Calculated properties

Au4Pt (I4/m, no. 87) (+0.75% equibiaxial strain in (100)) was studied in PBEsol, where its lowest zone-center optical phonon frequency (negative if imaginary) equals 82.72 1/cm.

Within PBEsol, BaI6Rb2Sn (R3, no. 146) is found to have a formation energy per atom of -1.45 eV per atom.

In5GaSb6 (P3m1) was studied in PET-MAD-S 1.6 (machine-learned potential), where its volume per atom equals 34.0 Å³/atom.

AlAsBiP (P-4m2, no. 115) was studied in HSE06 (remark: without LO-TO splitting), where its highest Γ-point phonon frequency equals 367 1/cm.

Cs2Sb2STe2Se (P1) was studied in HSE06, where its computed band gap Eg equals 2.02 eV.

Within BLYP, calcium hexafluoroplumbate (Fm-3m, no. 225) (under 2 GPa pressure) is found to have a computed band gap Eg of 3.42 eV.

Within PET-MAD-S 1.6+D3(BJ) (machine-learned potential), Mg3CdZn2S6 (P3m1) is found to have a volume per atom of 21.7 Å³/atom.

Lu2BiAsO8 (C2) (+2.4% biaxial strain in the (001) plane) was studied in r²SCAN (remark: doubtful: the cells may differ in a second way, such as a distortion that only some of them made, so their differences needn't come from the stated change), where its volume per atom equals 12.4 Å³/atom.